First-principles data

Crystal  Symmetry  System  Theory  Result
InGa2AlAs4  Amm2  -3% uniaxial strain parallel to [100]  PET-OMat-S (machine-learned potential)  softest optical mode frequency at q = 0 (negative if unstable) 35.65 cm-1
BSi2P  I-42d  at 8 GPa  r²SCAN  softest optical mode frequency at q = 0 (negative if unstable) 211.7 cm-1; Tr(κL)/3 at 300 K 194.0 W/mK; κL (⊥ c, 300 K) 193.3 W/mK; c-axis component of the lattice thermal conductivity tensor at 300 K 195.4 W/mK; orientation-averaged phonon thermal conductivity at 300 K for isotopically pure material 210.4 W/mK
TiNbGa2As2  P4mm  on the lattice of TiNbSi2As2  r²SCAN  softest optical mode frequency at q = 0 (negative if unstable) 94.62 cm-1
BaLa2Ir  R3m  -  GGA-PBEsol  softest optical mode frequency at q = 0 (negative if unstable) 27.81 cm-1